HSE06 on r²SCAN geometries gives an O atom (bonded to 2 Ga and 1 Zn at 1.82 to 2.18 Å) in a-InGaZnO (In:Ga:Zn = 3:2:1) (undefected host, quenched structure no. 5) (remark: such values missed their lab check; a learned potential made the glass) a ¹⁷O QCC (C_Q) of 4.96 MHz.
DFT (r2SCAN) predicts that an O atom (bonded to 1 In, 1 Ga and 1 Zn; 2.99 Å from the defect) at an O vacancy with one H 2.7 Å away (charge -1; as H on metal; the missing O was bonded to 1 Ga and 2 Zn; the metals nearest to the vacant site are Ga at 1.4 Å, Zn at 1.8 Å, Ga at 2.9 Å, Zn at 3.4 Å and Ga at 3.7 Å) in underdense amorphous InGaZnO₄ of density 5.53 g/cm³ (remark: such values missed their lab check; a learned potential made the glass; metals trap two of the electrons, and in HSE06 such forms are almost never as stable as charge +1) has a ¹⁷O QCC (C_Q) of 4.57 MHz and an EFG tensor asymmetry of 0.10.
HSE06 on r²SCAN geometries gives an O atom (bonded to 1 Ga and 2 Zn at 1.81 to 2.00 Å) in amorphous Ga-Zn-O with Ga:Zn = 1:1 (undefected host, quenched structure no. 6) (remark: such values missed their lab check; a learned potential made the glass) a ¹⁷O QCC (C_Q) of -2.80 MHz.
HSE06 on r²SCAN geometries gives an O atom (bonded to 2 In and 2 Zn; 2.99 Å from the defect) at an O vacancy (charge +2; the missing O was bonded to 1 In and 3 Zn; nearest metals Zn at 2.2 Å, Zn at 2.4 Å, Zn at 2.4 Å, In at 2.6 Å and Zn at 3.1 Å) in amorphous In-Zn-O with In:Zn = 1:3 (remark: such values missed their lab check; a learned potential made the glass) a ¹⁷O QCC (C_Q) of -2.98 MHz.
LAK on r²SCAN geometries predicts that an O atom (bonded to 4 In; 3.93 Å from the defect) at interstitial H (charge -1; as H on metal; nearest metals In at 2.1 Å, In at 2.2 Å, In at 2.4 Å, In at 2.5 Å and In at 3.2 Å) in amorphous In2O3 (remark: such values missed their lab check; a learned potential made the glass; usually not the lowest form at this charge; includes a lasting rearrangement of the glass; the sign means little, as η is near 1) has a ¹⁷O QCC (C_Q) of -2.26 MHz.
DFT (r2SCAN) predicts that an O atom (bonded to 1 Ga and 2 Zn at 1.87 to 1.96 Å) in amorphous Ga-Zn-O with Ga:Zn = 2:1 (undefected host, quenched structure no. 5) (remark: such values missed their lab check; a learned potential made the glass; the sign means little, as η is near 1) has a ¹⁷O QCC (C_Q) of 4.10 MHz and an EFG tensor asymmetry of 0.99.
DFT (r2SCAN) predicts that an O atom (bonded to 1 Ga and 3 Zn; 3.23 Å from the defect) at an O vacancy holding two H (charge +2; as one H on metal and a hydroxyl; the missing O was bonded to 4 Zn; nearest metals Zn at 1.9 Å, Zn at 2.0 Å, Zn at 2.4 Å, Zn at 2.7 Å and Zn at 3.5 Å) in amorphous Ga-Zn-O with Ga:Zn = 1:5 (remark: such values missed their lab check; a learned potential made the glass) has a ¹⁷O QCC (C_Q) of 1.58 MHz and an EFG tensor asymmetry of 0.70.
LAK on r²SCAN geometries gives an O atom (bonded to 2 In, 1 Ga and 1 Zn; 3.55 Å from the defect) at interstitial H (charge -1; as a hydroxyl; nearest metals Ga at 2.3 Å, Ga at 2.5 Å, Ga at 2.6 Å, Zn at 2.6 Å and In at 2.6 Å) in amorphous In-Ga-Zn oxide (In:Ga:Zn = 2:1:2) (remark: such values missed their lab check; a learned potential made the glass; metals trap two of the electrons, and in HSE06 such forms are almost never as stable as charge +1; includes a lasting rearrangement of the glass) a ¹⁷O QCC (C_Q) of 1.76 MHz.
HSE06 on r²SCAN geometries predicts that an O atom (bonded to 1 In and 2 Ga at 1.86 to 2.15 Å) in amorphous In-Ga-O with In:Ga = 1:2 (undefected host, quenched structure no. 5) (remark: such values missed their lab check; a learned potential made the glass; the sign means little, as η is near 1) has a ¹⁷O QCC (C_Q) of 5.12 MHz.
DFT (r2SCAN) predicts that an O atom (bonded to 2 In and 1 Zn; 2.95 Å from the defect) at an O vacancy holding two H (charge +2; as one H on metal and a hydroxyl; the missing O was bonded to 2 In, 1 Ga and 1 Zn; nearest metals Zn at 2.0 Å, In at 2.2 Å, In at 2.3 Å, Ga at 2.5 Å and In at 3.4 Å) in a-InGaZnO (In:Ga:Zn = 1:2:1) (remark: such values missed their lab check; a learned potential made the glass) has a ¹⁷O QCC (C_Q) of 4.76 MHz and an EFG tensor asymmetry of 0.18.
LAK on r²SCAN geometries predicts that an O atom (bonded to 2 In and 1 Zn; to 2 In and 2 Zn without the defect; 1.68 Å from the defect) at interstitial H (charge +1; as a hydroxyl; nearest metals Zn at 2.4 Å, In at 2.5 Å, In at 2.6 Å, In at 2.7 Å and In at 3.0 Å) in a-InGaZnO (In:Ga:Zn = 5:1:6) (remark: such values missed their lab check; a learned potential made the glass; the structure isn't a minimum in HSE06) has a ¹⁷O QCC (C_Q) of 2.29 MHz.
LAK on r²SCAN geometries predicts that an O atom (of a hydroxyl; neighbours Zn at 2.09 Å (which has 5 O), In at 2.15 Å (5 O), In at 2.16 Å (5 O); H at 0.995 Å; 0.99 Å from the defect) at interstitial H (charge -1; as a hydroxyl; nearest metals Zn at 2.2 Å, Zn at 2.5 Å, Zn at 2.6 Å, In at 2.8 Å and In at 2.9 Å) in amorphous In-Zn oxide (In:Zn = 1:2) (remark: such values missed their lab check; a learned potential made the glass; it may ionize in a larger cell; metals trap two of the electrons, and in HSE06 such forms are almost never as stable as charge +1) has a ¹⁷O QCC (C_Q) of -5.30 MHz and an EFG tensor asymmetry of 0.16.